DFT results

[rev-vdW-DF2] SiH2I2 adsorbed on Ni-terminated δ-Ni2Si(100) (axes b < a < c) precovered with 5.7 I per nm², cell cross-section 1.05 nm^2 (remark: this method missed its lab check on clean surfaces; an adsorbed state may be short-lived; an adsorbate has partly split; it may split as it lands): adsorption energy relative to that on the clean surface (positive = destabilized) = 1.51 eV